Calculated properties

Compound & System & Method & Remark & ¹⁷O C_Q [MHz] \\
\hline
low-density amorphous InGaZnO4 (4.75 g/cm³) & O atom (bonded to 1 In and 2 Ga; 2.78 Å from the defect) at interstitial H (charge -1; as a hydroxyl; nearest metals Zn at 2.3 Å, In at 2.6 Å, In at 2.7 Å, In at 2.8 Å and Ga at 2.9 Å) & HSE06 on r2SCAN geometries & such values missed their lab check; a learned potential made the glass; metals trap two of the electrons, and in HSE06 such forms are almost never as stable as charge +1; includes a lasting rearrangement of the glass & 5.79 \\